Simulation summary

## bare W(110), inhibitor layer of butyl(dimethylamino)dimethylsilane (bound by SiMe2(nBu)(NMe2) → SiC8H20N* + ½ H2), 1.48 nm² cell, 0.7 molecules per nm²
r2SCAN+rVV10 results
average Si-W bond length to the surface: 3.17 Å
average C-W bond length to the surface: 2.37 Å
average N-W bond length to the surface: 2.37 Å
mean Bader charge summed over the atoms of a molecule's largest adsorbed fragment: -0.66 e
dipole moment change per cell with respect to the uninhibited surface (positive end outward = positive): 0.96 e Å